Calculated properties

| formula | symmetry | case | functional | remark | result |
|---|---|---|---|---|---|
| AlN | - | Y–N defect pair (Y_Al–Nᵢ), charge +2, spin 1/2, about C1 symmetry, nucleus: N with 1 N at 1.19 Å, 2 Al at 1.96 to 2.00 Å and 1 Y at 2.42 Å, part of the defect, 1.19 Å from the atom with the most spin | HSE06 | - | isotropic hyperfine parameter A_iso of ¹⁴N 1.84 MHz; dipolar hyperfine coupling T of ¹⁴N (A∥ = A_iso + 2T) 17.0 MHz; ¹⁴N nuclear quadrupole coupling constant 3.39 MHz; quadrupolar asymmetry parameter ηQ 0.44; net spin within the atom's Voronoi cell 0.280 electrons; PAW-sphere s spin population of the atom 0.004 electrons |
| Rh(cyclo[C(CHCH3)CHCHCHCH])(cod) adsorbed on Rh(100) | - | cod: 1,5-cyclooctadiene | r2SCAN+rVV10//rev-vdW-DF2 | the same calculation in rev-vdW-DF2 missed its lab check; an adsorbate's ring lies on the surface, and has nearly left its metal; some starts fell apart, so it may be short-lived | ΔEf (vs. Rh(s), CH₄(g), H₂(g)) 12.69 eV |
| Si | - | Zn–Cr defect pair (Zn_Si–Crᵢ), charge -1, spin 5/2, about C3v symmetry, nucleus: Si with 4 Si at 2.32 to 2.36 Å, 4.83 Å from the atom with the most spin, mean of 3 alike | PBEsol on HSE06 geometries | - | net spin within the atom's Voronoi cell 0.036 electrons |
| zinc-blende Si₀.₅Ge₀.₅ | F4̄3m | vacancy–H defect pair (V_Si–Hᵢ), ordered alloy, total magnetic moment 2 μB for q = -1 and 1 μB for q = -2 | HISS | the spin is unsure; such values missed their lab check | free-to-bound emission linewidth at 0 K (hole capture in charge state -2) 0.13 eV |
| ZnInGaO₄ | R3m | Br-for-O substitution (Br_O), 1 × 10²⁰ cm⁻³ defects of charge +1 on oxygen sites surrounded by 1 Ga and 3 Zn, ordered structural model, phonon scattering by carriers ignored | r2SCAN + T-matrix and Boltzmann transport | this method missed its lab check on dopants that give free carriers; the defect's scattering is probably a little low; the real, disordered material conducts heat much less well | mean phonon scattering rate at 0.5 THz due solely to defect-induced IFC changes 0.0053 ns⁻¹; mean phonon scattering rate at 1 THz due solely to defect-induced IFC changes 0.14 ns⁻¹; mean phonon scattering rate at 1.5 THz due solely to defect-induced IFC changes 1.5 ns⁻¹; mean phonon scattering rate at 2 THz due solely to defect-induced IFC changes 22 ns⁻¹; mean phonon scattering rate at 3 THz due solely to defect-induced IFC changes 60 ns⁻¹; mean phonon scattering rate at 4 THz due solely to defect-induced IFC changes 62 ns⁻¹ |
| hydroxylated α-cristobalite SiO₂(101) (single silanols, 4.9 OH/nm²) | - | band of the umbrella of CH3 bonded to N (mixed with the antisymmetric deformation of CH3 bonded to N; 7 modes per cell) at the reacting site after the step Mg-O-H* + Hf(NMe2)4 → Mg-O-Hf(NMe2)3* + HNMe2 (earlier: MgCp2 binds at O-H and loses Cp as CpH, then H2O replaces the grafted group's Cp with OH, releasing CpH), 1.6 nm² supercell | PBEsol | not checked against measurements; the product may have lower forms; rough, from few k-points | in-plane infrared intensity Ix + Iy per cell 18 km/mol |
| surface step Si₃H₈* + Cl* → SiH₃SiH₂SiH₂* + HCl* on the Si-terminated (112) surface of tetragonal MoSi₂ with 8.1 pre-adsorbed Cl per nm² | - | 1.24 nm² surface supercell | RPBE//rev-vdW-DF2 | the layer has a lower arrangement that the search missed; the barrier may be too high, as the path starts above the reactants' lowest state; the surface itself rearranges; the layer rearranges into a higher form than its reference, and a lower one may exist; may include a further rebuilding of the surface | difference in gas-referenced transition-state energy between the covered and clean surfaces (covered − clean) 2.89 eV |
| non-crystalline In–Ga–Zn oxide with [In]:[Ga]:[Zn] = 2:3:1 | - | Ga atom (neighbours O at 1.86, 1.86 and 1.88 Å; nearest metal Ga at 2.82 Å; 1.63 Å from the defect) with the most spin in its sphere at an O vacancy with one H 2.3 Å away (charge 0; as H on metal; the missing O was bonded to 2 Ga and 1 Zn; the metals nearest to the vacant site are Ga at 1.6 Å, Zn at 2.6 Å, Ga at 2.9 Å, Zn at 3.4 Å and Ga at 3.4 Å) | HSE06 on r2SCAN geometries | a learned potential made the glass; this form is never the stable one in HSE06 | integrated s spin density within the atom's PAW sphere 0.180 electrons; atomic p spin population (PAW sphere) 0.136 electrons; d spin density integrated over the atom's PAW sphere 0.002 electrons |